Simulation summary

Crystal & Space group & System & Method & Volume [Å^3/atom] \\
\hline
Mn3FeNi2 & P4/mmm & +3% biaxial strain in the (110) plane & SevenNet-l3i5 (machine-learned potential) & 11.9 \\
SnAu$_2$Br$_6$ & R$\bar{3}$ & under an applied pressure of 4 GPa & rVV10 & 25.8 \\